Simulation summary

Formula & Symmetry & System & Functional & Remark & Result & experiment \\
\hline
MoWN & Pmmn & - & SevenNet-0 (machine-learned potential) & - & formation energy -0.3 eV per atom & - \\
magnesium cadmium zinc telluride (Mg2CdZnTe4) & Cm & +0.75% uniaxial deformation along [010] & TASK & - & calculated band gap 2.8 eV & - \\
Br2Cl4Cs2Se & I4/mmm & +1.5% (001) biaxial strain & DFT (PBEsol) & - & wavenumber of the lowest-lying optical phonon at the Brillouin zone centre (negative if imaginary) 38.43 cm-1; orientationally averaged electronic relative permittivity ε_r,∞ 3.772; mean long-wavelength refractive index 1.942; extraordinary minus ordinary refractive index 0.107 & - \\
cesium cadmium bismuth chloride (CsCdBiCl6) & P312 & - & r2SCAN meta-GGA & - & electron effective mass 1.28 mₑ & - \\
ordered ZnS0.2Te0.8 & I-4m2 & - & SCAN & doubtful: it includes the strain energy of another functional's geometry & formation energy -0.5 eV per atom & - \\
CuAlTe2 (copper aluminum telluride) & R3m & - & LDA (VWN) & - & DOS within ~0.2 eV of E_F 0.099 states/eV per atom & - \\
TaSb2 (tantalum diantimonide) & P4/nmm & - & PET-OMAD-S (machine-learned potential) & - & mean atomic volume 22 Å^3/atom & - \\
RbNaIn2Si2 & P4mm & - & HSE06 hybrid DFT & - & calculated band gap 0.0 eV & - \\
KYIn2I2Cl4 & P1 & - & HSE06 hybrid DFT & - & formation energy -1.6 eV per atom & - \\
ordered PbS0.25Se0.75 & R-3m & - & rev-vdW-DF2 & - & mean atomic volume 30 Å^3/atom & - \\
GaAs & P42/mnm & - & r²SCAN0 & - & calculated band gap 2.2 eV & GaAs (phase not stated): band gap 1.42 eV (approximate, undoped) \\
SSb2SeTe & P21/m & - & HLE16 & - & electron effective mass 0.21 mₑ & - \\
HfMoSn2S8 & C2/m & - & DFT (PBEsol) & - & wavenumber of the lowest-lying optical phonon at the Brillouin zone centre (negative if imaginary) -65.03 cm-1 & - \\
sodium lead tin chloride (Na2PbSnCl6) & R3 & - & r²SCAN+rVV10 & doubtful & electron effective mass 1.60 mₑ & - \\
MoRh intermetallic & P4/mmm & - & r²SCAN+rVV10 & - & mean atomic volume 14 Å^3/atom & - \\
RaMg2TeS2 & Immm & on the lattice of RaMg2SeS2 & mBJ & - & calculated band gap 2.3 eV & - \\